Computed values

Ba2Sr2AsSbI2 in P2/m
functional: HSE06
mean distance from the I site to its 6 nearest neighbours: 3.706 Å

monoclinic InTl<sub>3</sub>K<sub>2</sub>I<sub>6</sub> in C2
functional: r2SCAN
mean distance from the I site to its 6 nearest neighbours: 3.529 Å

monoclinic Ba<sub>2</sub>N<sub>2</sub>I in C2/c
functional: r2SCAN
mean distance from the I site to its 6 nearest neighbours: 3.626 Å